| Formula | Case | Theory | Remark | Result |
|---|---|---|---|---|
| amorphous-phase InGaZnO4 | O atom (bonded to 1 In, 1 Ga and 2 Zn; 3.02 Å from the defect) at an O vacancy (charge 0; the missing O was bonded to 1 In and 3 Zn; nearest metals Zn at 1.7 Å, Zn at 1.9 Å, In at 2.0 Å, Zn at 2.5 Å and Ga at 3.5 Å) | HSE06 on r2SCAN geometries | such values missed their lab check; a learned potential made the glass; it may ionize in a larger cell; the sign means little, as η is near 1 | ¹⁷O QCC (C_Q) -3.78 MHz |
| Q³ α-cristobalite SiO2(101) surface (4.9 SiOH nm⁻²) | band of the rock of CH3 bonded to N (mixed with the antisymmetric deformation of CH3 bonded to N; the highest in wavenumber of 3 such; one mode per cell) at the reacting site after the step O-H* + Mo(NtBu)2(NMe2)2 → O-Mo(NtBu)2(NMe2)* + HNMe2, computational cell 1.6 nm² in area | r2SCAN+rVV10 | such values missed their lab check in r2SCAN+rVV10; the product may have lower forms | harm. freq. 1277 1/cm |